First-principles data

ScInS2 [No. 166] / optB86b-vdW / magnetization M: 0.00 μB per atom
CsAuSe [No. 63] / DFT (r2SCAN) / D_calc: 6.14 g/cm3 / signed distance to the hull of all other phases (positive above): -29 meV per atom / crystal binding energy relative to isolated atoms: 3.10 eV per atom
BaMgTi2O6 [R3] / DFT (r2SCAN) / D_calc: 4.90 g/cm3 / crystal binding energy relative to isolated atoms: 6.21 eV per atom
Cr5O12 [No. 148] / r²SCAN+U / conduction-band effective mass: 8.62 m0
YPaPt4 [No. 107] / DFT-PBEsol / electron-phonon resistivity at 300 K: 11.1 micro-ohm cm
Hg2GeS4 [I-4] / hybrid DFT (HSE06) / computed Eg: 2.01 eV
RbLiCl2 [No. 122] / r²SCAN+rVV10 / D_calc: 2.61 g/cm3 / signed distance to the hull of all other phases (positive above): 39 meV per atom / crystal binding energy relative to isolated atoms: 3.44 eV per atom
LiMg4Sn2B6 [P-3m1] / DFT (r2SCAN) / α²F-weighted log-average phonon energy from r2SCAN: 29.6 meV / λL (clean limit, r2SCAN): 41 nm / clean-limit coherence length (r2SCAN): 104 nm / Fermi-surface variation of the superconducting energy gap Δ calculated with r2SCAN: 352 % / λep⟨(ħω)²⟩ with the r²SCAN functional: 1794 meV²
BaRhH [No. 123] / r²SCAN+rVV10, from the Fermi surface / mean plasma frequency: 1.19 eV
Ca2SBr2 [No. 166] / DD-RSH-CAM with spin-orbit coupling / computed Eg: 5.91 eV
NaAcSb2Te [P4/nmm] / r²SCAN+rVV10 / total solar absorptance of a smooth, flat surface: 44 % / plasmonic quality factor −ε1/ε2 at 1064 nm: 2.47 / reflectance (1064 nm): 68 % / visible light transmittance of a film 10 nm thick: 70 % / reflectance difference between polarizations at 1064 nm: 67 points
CaRh2Ge2 [No. 139] / DFT (r2SCAN) / hyperbolic window width ΔE: 0.00 eV / CIELAB chroma: 7 / CIELAB lightness: 74 / a*: 3 / CIE 1976 colour parameter b*: 6 / smallest principal plasma frequency ħω_p: 3.83 eV
IF7 [Pmn21] / r²SCAN+rVV10 / mean atomic volume: 13.7 Å³/atom
In3AsSe2Br2 [No. 44] / r²SCAN+rVV10 / computed Eg: 1.50 eV
Ba2Al2I [No. 194] / r²SCAN+rVV10 / D_calc: 4.20 g/cm3 / signed distance to the hull of all other phases (positive above): -62 meV per atom / crystal binding energy relative to isolated atoms: 3.58 eV per atom / DOS at EF: 0.46 per eV per atom
LiZn2BO4 [No. 7] / DFT (r2SCAN) / formation enthalpy: -2.08 eV per atom